glassy Si0.89Al0.11O1.274N0.448
functional: a learned potential
specific mass: 2.534 g/cm3
atom density: 76.042 atoms/nm³
mean coordination of the cations: 4.006